Simulation summary

Calculations on CaMnHf$_2$N$_4$ (Cmcm) with r2SCAN yield a calculated band gap with spin-orbit coupling of 0.00 eV. Calculations on Sr$_2$MnPt$_2$ (Immm) with r2SCAN yield a calculated band gap with spin-orbit coupling of 0.00 eV.